MgNiSiO4 (space group Pnma) / r²SCAN+U / lowest optical vibration at Γ 111 cm⁻¹